| Compound | Symmetry | Functional | Result |
|---|---|---|---|
| Ca2MgSi2 | P4/mbm, No. 127 | r2SCAN | calcium electric field gradient (Vzz) 1.70 ×10²¹ V/m²; Ca quadrupolar asymmetry parameter ηQ 0.22; Ca quadrupolar coupling magnitude 1.68 MHz; Ca NQR frequency ν_NQR (highest line) 0.358 MHz; magnesium electric field gradient (Vzz) 1.45 ×10²¹ V/m²; Mg quadrupolar asymmetry parameter ηQ 0.00 |
| CrNi6Au | P4/mmm, No. 123 | r2SCAN | gold electric field gradient (Vzz) -1.98 ×10²¹ V/m²; Au quadrupolar asymmetry parameter ηQ 0.00 |